Simulation summary

At the PET-MAD-S 1.6 (machine-learned potential) level, LaB2 [P6/mmm] (+3% biaxial strain in the (11-20) plane, other dimensions held) (remark: without LO-TO splitting) shows a highest zone-center phonon frequency of 545 cm-1.